Calculated properties

trigonal BaAl2C2 in P-3m1, no. 164, with the lattice vectors of SrAl2C2
functional: PBEsol
near-Fermi-level density of states (DOS, window half-width ≈ 0.2 eV): 0.217 states/eV per atom

cubic PdSn2 in Fm-3m, no. 225, -3% [001] uniaxial strain
functional: r2SCAN
near-Fermi-level density of states (DOS, window half-width ≈ 0.2 eV): 0.356 states/eV per atom
⟨vF⟩: 10.08 10⁵ m/s
uniaxial stress (tension positive): -1.813 GPa

rhombohedral Mo2AlC in R-3m, no. 166, with the lattice vectors of Ti2AlC
functional: PBEsol
near-Fermi-level density of states (DOS, window half-width ≈ 0.2 eV): 1.107 states/eV per atom
⟨vF⟩: 2.980 10⁵ m/s

WPt2 in I4/mmm
functional: r2SCAN+SOC
near-Fermi-level density of states (DOS, window half-width ≈ 0.2 eV): 0.482 states/eV per atom

tetragonal YCu4Ga2 in I4/mmm, no. 139
functional: HSE06
near-Fermi-level density of states (DOS, window half-width ≈ 0.2 eV): 0.249 states/eV per atom

tetragonal WRhCu2 in P4/mmm, no. 123
functional: LDA
near-Fermi-level density of states (DOS, window half-width ≈ 0.2 eV): 1.125 states/eV per atom
⟨vF⟩: 3.024 10⁵ m/s

tetragonal NiAu2Zn3 in P4/mmm, no. 123
functional: r2SCAN
near-Fermi-level density of states (DOS, window half-width ≈ 0.2 eV): 0.326 states/eV per atom

tetragonal RuCoNiAl3 in P4mm, no. 99, ε_biax = +2% in the (110) plane, all other strains zero
functional: PBEsol
near-Fermi-level density of states (DOS, window half-width ≈ 0.2 eV): 0.419 states/eV per atom
strain-induced change in total energy: 13.46 meV per atom
mean biaxial stress (tension positive): 8.444 GPa

Mo3S4Se2 in P3m1
functional: rVV10
near-Fermi-level density of states (DOS, window half-width ≈ 0.2 eV): 0.473 states/eV per atom

monoclinic CuAl2 (copper dialuminide) in P2/m, no. 10
functional: WC
near-Fermi-level density of states (DOS, window half-width ≈ 0.2 eV): 0.285 states/eV per atom

tetragonal W2NbAl in P42/mmc, no. 131
functional: TM
remark: doubtful
near-Fermi-level density of states (DOS, window half-width ≈ 0.2 eV): 0.482 states/eV per atom

cubic MgSc3O in Pm-3m, no. 221, +1.5% [110]/[001] shear strain
functional: HSE12
near-Fermi-level density of states (DOS, window half-width ≈ 0.2 eV): 0.396 states/eV per atom
strain-induced change in total energy: 1.107 meV per atom
shear stress σs: 1.315 GPa